Calculated properties

triclinic C24H36N2O4S2 (P-1, triclinic) by r2SCAN+rVV10 => m*_DOS (electrons) 6.1 m0, Nc at 300 K 3.7e+20 per cm³, CB1–CB2 separation 0.07 eV, mh 26 m0, density of states effective mass of holes 11 m0, hole effective density of states (Nv) at 300 K 9.1e+20 per cm³
LiAc2CoO6 (I4/mmm) by DFT-HSE06 => calculated minimum vertical gap between the valence and conduction bands 2.00 eV, calculated fundamental gap including spin–orbit effects 1.65 eV
trigonal Ca2Pd12P7 (P-3, trigonal) by DFT-r2SCAN => absorptive part of the interband relative permittivity at 0.5 eV 52, absorptive part of the interband relative permittivity at 0.75 eV 40, absorptive part of the interband relative permittivity at 1 eV 40, absorptive part of the interband relative permittivity at 1.25 eV 31, absorptive part of the interband relative permittivity at 1.5 eV 25, absorptive part of the interband relative permittivity at 2 eV 16
orthorhombic SrGa2Sn (Pnma, orthorhombic) by DFT-r2SCAN => electric field gradient Vzz at Sr -0.96 ×10²¹ V/m², strontium electric field gradient (EFG) asymmetry parameter 0.19, unsigned quadrupole coupling constant (QCC) of Sr 7.07 MHz, maximum strontium nuclear quadrupole resonance (NQR) frequency 1.17 MHz, electric field gradient Vzz at Sn 10.1 ×10²¹ V/m², tin electric field gradient (EFG) asymmetry parameter 0.33
orthorhombic Na2ZnRhF7 (Imma, orthorhombic) by DFT-HSE06 => calculated minimum vertical gap between the valence and conduction bands 4.46 eV, calculated fundamental gap including spin–orbit effects 4.34 eV
Sc4MnGe8 (Pmm2) by DFT-r2SCAN => Sc-3d N(EF) per eV per Sc atom 0.56, Mn-3d N(EF) per eV per Mn atom 0.81, Ge-4s N(EF) per eV per Ge atom 0.028, Ge-4p N(EF) per eV per Ge atom 0.23
tetragonal Sr2MgPt3Si4 (P-4m2, tetragonal) by DFT-r2SCAN => absorptive part of the interband relative permittivity at 3 eV 5.7, absorptive part of the interband relative permittivity at 5 eV 7.1
Rb3KCaCl6 (R-3c) by DFT-HSE06 => calculated minimum vertical gap between the valence and conduction bands 6.57 eV, calculated fundamental gap including spin–orbit effects 6.52 eV
K4Cu3Cl10 (I4/mmm) by DFT-r2SCAN => mean atomic volume 23 Å^3/atom
orthorhombic Sc3Ga4 (Immm, orthorhombic) by DFT-r2SCAN => net spin moment 0.0 μB/atom
ZnMnTi2O6 (R3) by r2SCAN+U => elastic modulus c15 -0.7 GPa
tetragonal FeRhGe (P4/nmm, tetragonal) by DFT-r2SCAN => electric field gradient Vzz at Fe 4.88 ×10²¹ V/m², iron electric field gradient (EFG) asymmetry parameter 0.00, electric field gradient Vzz at Rh -2.55 ×10²¹ V/m², rhodium electric field gradient (EFG) asymmetry parameter 0.00, electric field gradient Vzz at Ge -2.97 ×10²¹ V/m², germanium electric field gradient (EFG) asymmetry parameter 0.00
Ac2GeI2 (R-3m) by DFT-HSE06 => calculated minimum vertical gap between the valence and conduction bands 0.87 eV, calculated fundamental gap including spin–orbit effects 0.79 eV, calculated Eg^dir (with SOC) 0.79 eV
rhombohedral Na4BiIn3S8 (R-3m, rhombohedral) by DFT-r2SCAN => hole eff. mass (ab plane) 0.87 m0, mh* (∥ c) 7.1 m0
tetragonal CsK2CrO4 (I-42m, tetragonal) by r2SCAN with spin–orbit coupling => orbital moment of Cr for c-axis magnetisation -0.002 μB, local orbital moment on Cr for spin quantisation along the a axis -0.019 μB
triclinic AgAu2Al2 (P-1, triclinic) by DFT-r2SCAN => elastic modulus c11 156 GPa, elastic modulus c12 95.0 GPa, elastic modulus c13 75.6 GPa, elastic modulus c22 189 GPa, elastic modulus c23 102 GPa, elastic modulus c33 150 GPa
tetragonal La2CuTi3O10 (I-4m2, tetragonal) by DFT-r2SCAN => net spin moment 0.0 μB/atom
tetragonal GdGa6 (P4/nbm, tetragonal) by DFT-r2SCAN => Ga–Ga nearest-neighbor distance 2.43 Å, Gd–Ga nearest-neighbor distance 3.08 Å
monoclinic BaAg2SiSe2S2 (C2, monoclinic) by DFT-HSE06 => calculated energy gap 1.6 eV
tetragonal NaYbCu2F8 (I422, tetragonal) by r2SCAN+U => Cu–F nearest-neighbor distance 1.90 Å, Yb–F nearest-neighbor distance 2.24 Å, Na–F nearest-neighbor distance 2.37 Å
tetragonal CaAg6Sn2 (P4/mmm, tetragonal) by DFT-r2SCAN => Ca-3d N(EF) per eV per Ca atom 0.26, Ag-4d N(EF) per eV per Ag atom 0.042, Sn-5s N(EF) per eV per Sn atom 0.069, Sn-5p N(EF) per eV per Sn atom 0.39
tetragonal TiNi9Sb2 (P4/mmm, tetragonal) by DFT-r2SCAN => optical absorption per unit volume of a small spherical particle in water between 400 and 700 nm 14 μm²/μm³, optical absorption per unit volume of a small spherical particle in water between 700 and 1350 nm 3.1 μm²/μm³
orthorhombic LaAuSe2 (Pbcm, orthorhombic) by r2SCAN+rVV10 => m*_DOS (electrons) 0.84 m0, Nc at 300 K 1.9e+19 per cm³, CB1–CB2 separation 0.00 eV, mh 0.98 m0, density of states effective mass of holes 1.4 m0, hole effective density of states (Nv) at 300 K 3.9e+19 per cm³
rhombohedral Ge2SeI2 (R-3m, rhombohedral) by r2SCAN with spin–orbit coupling => hole-band spin splitting 0.00 meV, linear spin-splitting coefficient for holes 0.00 eV Å, ΔSO (conduction band) 0.29 eV, conduction-band spin splitting 0.00 meV, spin-splitting coefficient αCB 0.00 eV Å
tetragonal Ba2CuIn4Ga3 (P-4m2, tetragonal) by DFT-r2SCAN => electronic DOS at the Fermi energy 0.31 per eV per atom
Ba2PdAu (P21/m) by DFT-r2SCAN => bulk modulus 33 GPa
La2Ni3IrSn4 (P-4m2) by DFT-r2SCAN => electronic DOS at the Fermi energy 0.53 per eV per atom
orthorhombic TiTaN (Pnma, orthorhombic) by DFT-r2SCAN (remark: metallic, and in good metals electrons carry most of the heat) => B/G 2.12, vl 6.02 km s⁻¹, shear wave velocity 3.24 km s⁻¹, mean sound speed 3.62 km s⁻¹, characteristic Debye temperature Θ 461 K, minimal lattice thermal conductivity (k_min) 1.3 W m-1 K-1
orthorhombic Ba2CuGa3 (Pmm2, orthorhombic) by DFT-r2SCAN => electric field gradient Vzz at Cu 5.03 ×10²¹ V/m², copper electric field gradient (EFG) asymmetry parameter 0.52, unsigned quadrupole coupling constant (QCC) of Cu 26.7 MHz, maximum copper nuclear quadrupole resonance (NQR) frequency 14.0 MHz
triclinic Ba2Te2S5 (P-1, triclinic) by r2SCAN+rVV10 => splitting of the top two valence bands 0.80 eV
K2NaInSb2 (Cmce) by r2SCAN+rVV10 => G-modulus 13.4 GPa, E-modulus 33.6 GPa, transverse contraction ratio 0.26, mass per unit volume 3.82 g/cm^3, K 22.8 GPa, AU 0.45 [measured: K2NaInSb2 (phase not stated): density 3.784 g/cm³ (calculated from X-ray cell)]
TiNiIn5 (P4/mmm) by DFT-r2SCAN => mean atoms-in-molecules (AIM) charge on Ti 1.07 e, mean atoms-in-molecules (AIM) charge on Ni -0.49 e, mean atoms-in-molecules (AIM) charge on In -0.12 e